{"formula": "Mn2FeGe", "sg": "F-43m", "xc": "HSE12", "net magnetization [μB per atom]": 2.90}
{"formula": "TiMo5Sb2", "sg": "P-4m2", "xc": "MACE-MPA-0 (machine-learned potential)", "V/N [A^3/atom]": 16.6}
{"formula": "Rh5Cu", "sg": "P4/mmm", "case": "at 16 GPa", "xc": "HISS", "remark": "without LO-TO splitting", "highest Γ-point phonon frequency [cm-1]": 298}
{"formula": "Sr2BaGa", "sg": "P4mm", "xc": "r2SCAN+SOC", "V/N [A^3/atom]": 44.2}
{"formula": "VMnAl2", "sg": "F-43m", "xc": "optB86b-vdW", "V/N [A^3/atom]": 12.8}
{"formula": "Mg4IrPtAl2", "sg": "P-6m2", "xc": "r2SCAN+SOC", "E_form [eV/atom]": -0.65}
{"formula": "Sn3Ge4C", "sg": "P3m1", "xc": "HSE03", "density of electronic states g(E) within roughly 0.2 eV on either side of the Fermi level [states/eV per atom]": 0.099}
{"formula": "TaMoIr2", "sg": "I-4m2", "case": "on the lattice of TaFeIr2", "xc": "hybrid DFT (HSE06)", "lowest optical phonon frequency at Γ (imaginary shown as negative) [cm-1]": 115.1}
{"formula": "AuIn3As2Te2", "sg": "P-4m2", "case": "at 8 GPa", "xc": "hybrid DFT (HSE06)", "V/N [A^3/atom]": 27.5}
{"formula": "Cu2Ga2STe3", "sg": "C2", "case": "+5.4% shear strain between [100] and [010]", "xc": "DFT (r2SCAN)", "elastic strain energy [meV per atom]": 9.573, "shearing stress (τ) [GPa]": 2.278}
{"formula": "In3PAs2", "sg": "I-4m2", "xc": "DFT-PBEsol", "V/N [A^3/atom]": 27.2}
{"formula": "CaNi2LiZn2", "sg": "P-3m1", "xc": "hybrid DFT (HSE06)", "lowest optical phonon frequency at Γ (imaginary shown as negative) [cm-1]": 55.61}
{"formula": "ordered ZnS0.75Se0.25", "sg": "P-4m2", "case": "at 16 GPa", "xc": "hybrid DFT (HSE06)", "computed smallest direct gap [eV]": 3.591}
{"formula": "L12 ZnPt3", "sg": "Pm-3m", "xc": "DFT-PBEsol", "density of electronic states g(E) within roughly 0.2 eV on either side of the Fermi level [states/eV per atom]": 0.850, "average electron speed at the Fermi level [10⁵ m/s]": 4.483}
{"formula": "H5NBr2", "sg": "Imm2", "case": "at 6 GPa", "xc": "vdW-DF3-opt2", "V/N [A^3/atom]": 12.4}
{"formula": "Cu2InAlOSe3", "sg": "P1", "xc": "r2SCAN+D3(BJ)-ATM", "computed smallest direct gap [eV]": 0.203}